First-principles data

Formula	Symmetry	System	Method	HSE06 ionization potential of the most stable surface [eV]	EA (HSE06) [eV]
NpO3F	Immm	(001) surface	HSE06, with the vacuum from r2SCAN+rVV10	9.33	6.51
(1 0 3)-oriented tetragonal CdGa2S4 surface	I-42m, #121	-	HSE06, with the vacuum from r2SCAN+rVV10	7.25	4.38
(01-12)-oriented rhombohedral CaUO4 surface	-	-	HSE06, with the vacuum from r2SCAN+rVV10	7.66	3.83
ZrNF	P4/nmm	(001) surface	HSE06, with the vacuum from r2SCAN+rVV10	8.68	5.93
(0 0 1)-oriented tetragonal Ba2Ca2Bi2O surface	I4/mmm, #139	-	HSE06, with the vacuum from r2SCAN+rVV10	2.91	2.05
(0 0 1)-oriented orthorhombic InOBr surface	Pmmn, #59	-	HSE06, with the vacuum from r2SCAN+rVV10	7.91	4.59
(0001)-oriented hexagonal TlAs4O6I surface	P6/mmm, #191	-	HSE06, with the vacuum from r2SCAN+rVV10	6.51	2.84
(10-12)-oriented hexagonal TlBO3 surface	P6322, #182	-	HSE06, with the vacuum from r2SCAN+rVV10	7.47	5.46